tetragonal zirconia, P = 5 GPa
functional: DFT-HSE06
calculated bandgap energy: 5.74 eV
measured: ZrO2 (tetragonal, P42/nmc) at ambient pressure: band gap = 5.8 eV

trigonal CsK$_{2}$Br$_{3}$ [P$\bar{3}$m1, #164]
functional: SevenNet-l3i5 (machine-learned potential)
remark: without LO-TO splitting
maximum zone-center phonon frequency (no LO-TO splitting): 121 1/cm

trigonal InGaP$_{2}$ [P3m1, #156]
functional: AM05
calculated smallest valence-to-conduction band gap at the same k-point: 0.664 eV
measured: Ga0.5In0.5P (alloy, F-43m): band gap = 1.98 eV

tetragonal MoVSi [P4/nmm, #129]
functional: SCAN
heat of formation: -0.38 eV atom⁻¹

rhombohedral aluminum carbide [R$\bar{3}$m, #166], -1.5% strain applied along the [1$\bar{1}$00] axis
functional: DFT-PBEsol
total energy per atom referenced to zero strain: 2.375 meV atom⁻¹
uniaxial stress (tension positive): -4.340 GPa

rhombohedral ZnVN$_{2}$ [R$\bar{3}$m, #166]
functional: DFT-PBEsol
minimum optical phonon frequency ω$_{min}$ at the Γ point (imaginary modes negative): 93.25 1/cm

monoclinic NiGe$_{3}$Se$_{2}$Te$_{2}$ [Cm, #8]
functional: PBEsol+DMFT
largest lasting magnetic moment of any d shell in the paramagnetic regime: 0.386 μB
largest instantaneous d-shell magnetic moment: 1.026 μB
effective mass enhancement: 1.556

orthorhombic Mg$_{2}$ZnO$_{3}$ [Immm, #71]
functional: DFT (LDA)
volume per atom: 10.1 Å3/atom